DFT results

pre-reactive complex for the silylation reaction MoCl₄ + Si₂Cl₆ → Mo(SiCl₃)Cl₃ + SiCl₄ in the gas phase, triplet spin state by ωB97X-D3(BJ) → Si-Cl distance (bond that the reaction forms) 3.89 Å, Si-Cl Mayer bond order (bond that the reaction forms) 0.00
bimolecular gas-phase abstraction step GeH₃ + SiCl(CH₃)₃ → GeH₃Cl + Si(CH₃)₃ by ωB97X-D3(BJ) → Si-Cl distance (reacting bond in the first reactant) 2.08 Å, Si-Cl Mayer bond order (reacting bond in the first reactant) 1.09, Hirshfeld charge on the Si in the first reactant 0.39 e
the gas-phase oxidative addition RuCl4 + SiH2Cl2 → Ru(SiH2Cl)Cl5 by ωB97X-D3(BJ) → Si-Cl distance (reacting bond in the second reactant) 2.04 Å, Si-Cl Mayer bond order (reacting bond in the second reactant) 1.18, Hirshfeld charge on the Si in the second reactant 0.35 e